DFT results

Q: What does rev-vdW-DF2 give for solid Zr(C15H28N3)(NMe2)3 (C15H28N3 has SMILES CN(C)C(=NC1CCCCC1)[N-]C1CCCCC1) (hypothetical P21/c molecular crystal with 4 formula units in the primitive cell, packing taken from the Ti analog)?
A: The mean Zr-N bond length is 2.162 Å, the shortest intermolecular H-H contact is 2.14 Å, the shortest intermolecular C-H contact is 2.82 Å and the shortest intermolecular C-C contact is 3.58 Å.